| Crystal | Case | Theory | Remark | Result |
|---|---|---|---|---|
| Si(110) covered with hydrogen except at the reacting site | band of the antisymmetric Si-H stretch of SiH3 bonded to Si (one mode per cell) at the reacting site after the step Si2H6(g) → Si2H5* + H* (at two bonded surface atoms (bare Ge and bare Ge)), in-plane cell area of 1.3 nm² | r2SCAN+rVV10 | the product may have lower forms | average length of the bonds undergoing the stretching vibration 1.483 Å; axial component of the bond's Cartesian interatomic force constant 16.9 eV/Å² |
| α-cristobalite SiO2(101) surface with 4.9 single silanol groups per nm² | band of the antisymmetric C-H stretch of CH3 bonded to N (the 2nd highest in wavenumber of 3 such; one mode per cell) at the reacting site after the step O-H* + Mo(NtBu)2(NMe2)2 → O-Mo(NtBu)2(NMe2)* + HNMe2, in-plane cell area of 1.6 nm² | rev-vdW-DF2 | the product may have lower forms | average length of the bonds undergoing the stretching vibration 1.102 Å |